Calculated properties

At the r2SCAN+SOC level, yttrium-site tantalum in Mg-Y-Ag compound MgYAg6 (C2/m, no. 12) (sublattice concentration 1/4) (remark: doubtful: it includes the strain energy of another functional's geometry) shows a substitution energy of 2.61 eV.
At the HSE12s level, Cs2Cu2CrTe4 (C2/m) shows a DOS within ~0.4 eV of EF of 0.294 states/eV per atom, a degree of spin polarisation around EF of 14.81 % and a maximum spin magnetic moment on a single atom of 3.576 μB.